Calculated properties

r2SCAN+rVV10 gives the reaction Nb-O + NH3 → Nb-NH2 + H-O of one molecule with one Nb-O bond in non-crystalline Nb2O5 (reaction product for a single bond of length 3.39 Å selected for low TS energy, target Nb bound to 5 O, departing O bound to 2 Nb at 113° and 134° from the bond) (remark: a learned potential made the glass; other bonds change too; the attacked bond doesn't fully break) a net charge on the attacked Nb by Bader partitioning of 2.75 e, a Bader charge on the leaving O atom of -1.26 e, a Bader charge on the N atom of the molecule of -1.37 e and a net Bader charge on the transferring H of 0.65 e.